Computed values

At the harmonic transition-state theory on optB88-vdW//rev-vdW-DF2 level, splitting of chemisorbed CH2CHNCH2 into adsorbed CH2NCHCH and a hydrogen adatom on Al-terminated Ni2Al3(10-11) (remark: the same calculation in rev-vdW-DF2 missed its lab check on barriers) shows a log10 k_fwd (s⁻¹) at 200 °C of 1.5, a log10 k_fwd (s⁻¹) at 300 °C of 3.5, a log10 k_fwd (s⁻¹) at 400 °C of 5.0, a 300 °C reverse rate constant per site at unit coverages, log10(k/s⁻¹) of 3.8 and a log10 of the reactive sticking probability at 300 °C of 0.0.
According to harmonic transition-state theory on rev-vdW-DF2, bond cleavage in CH3OH* to yield CH3O* and H* on Rh(111) with an acetylacetonate adlayer of 1.3 ligands nm⁻² (1.57 nm² cell, acac: acetylacetonate) (remark: this method missed its lab check on clean surfaces' barriers) has a log10 k_fwd (s⁻¹) at 200 °C of 5.5, a log10 k_fwd (s⁻¹) at 300 °C of 6.9, a log10 k_fwd (s⁻¹) at 400 °C of 7.8 and a 300 °C reverse rate constant per site at unit coverages, log10(k/s⁻¹) of 5.8.